DFT results

At the HISS level, N_O with added F near the a-Al₂O₃/a-InGaZnO₄ interface (d_int = 0.2 Å (in a-InGaZnO₄, from interface #1)) (remark: one site in one model; includes a wider rearrangement of the stack; its depth differs with its charge; not checked against measurements) shows a passivation reaction energy (negative if exothermic) exchanging atoms with F2 molecules (Fermi level at mid-gap of amorphous InGaZnO4) of -4.71 eV and a passivation reaction energy (negative if exothermic) from HF, releasing 1/2 H2 (Fermi level at mid-gap of amorphous InGaZnO4) of -1.66 eV. According to HISS, Sn on Ga's site with added F near the interface of amorphous SiO2 on amorphous InGaZnO4 (model 2) (6.3 Å into the amorphous InGaZnO4 from interface 1) (remark: one site in one model; includes a wider rearrangement of the stack; not checked against measurements) has a passivation reaction energy (negative if exothermic) exchanging atoms with F2 molecules (Fermi level at mid-gap of amorphous InGaZnO4) of -2.33 eV and a passivation reaction energy (negative if exothermic) from HF, releasing 1/2 H2 (Fermi level at mid-gap of amorphous InGaZnO4) of 0.71 eV.